CH<sub>3</sub>CH<sub>2</sub>I* decomposition to CH<sub>2</sub>CH<sub>2</sub>I* + H* over Rh(111) in the presence of coadsorbed ethylcyclopentadienyl (EtCp) at 1.9 nm⁻², slab cell with a surface area of 1.57 nm² by RPBE//rev-vdW-DF2 (remark: the barrier may be too high, as the path starts above the reactants' lowest state; any barrier to entering the layer is left out; only an estimate, as no saddle converged; a reactant or product has no intact minimum; further bonds break past the saddle) => energy of the activated complex relative to the reactant in the gas phase 1.49 eV
surface step Mo(acac)3* → Mo(CH<sub>3</sub>C(O)CC(CH<sub>3</sub>)O)(acac)2* + H* on a slab of Mo(110) carrying 6.8 preadsorbed NH per nm², 1.75 nm² cell, acac: acetylacetonate by RPBE//rev-vdW-DF2 => energy of the activated complex relative to the reactant in the gas phase 1.64 eV, E<sub>TS</sub>(covered) − E<sub>TS</sub>(clean), both relative to the gas phase 3.00 eV
reaction Ru(cymene)(tmm)* → Ru(CH2C(CH)CH2)(cymene)* + H* on Ru(0001) precovered with 7.5 O per nm², 1.59 nm² cell, cymene: p-cymene, tmm: trimethylenemethane by r2SCAN+rVV10//rev-vdW-DF2 (remark: the same calculation in rev-vdW-DF2 missed its lab check on clean surfaces' barriers; any barrier to entering the layer is left out) => energy of the activated complex relative to the reactant in the gas phase -1.44 eV
the reaction Ni(iPr-dad)2* → Ni(CH3CH(CH3)NCHCHNC(CH3)CH3)(iPr-dad)* + H* on Ni/Si-terminated NiSi(111) precovered with 2.6 H per nm², 1.54 nm² cell, iPr-dad: 1,4-diisopropyl-1,4-diazabutadiene by RPBE//rev-vdW-DF2 (remark: any barrier to entering the layer is left out) => energy of the activated complex relative to the reactant in the gas phase 1.11 eV
reaction Ir(CH2CHCHCH2)(Cp)* → Ir(CH2CHCHCH2)* + (Cp)* on Ir(211) precovered with 7.7 NH per nm², slab cell with a surface area of 1.82 nm² by r2SCAN+rVV10//rev-vdW-DF2 (remark: the same calculation in rev-vdW-DF2 missed its lab check on clean surfaces' barriers; any barrier to entering the layer is left out) => energy of the activated complex relative to the reactant in the gas phase -1.48 eV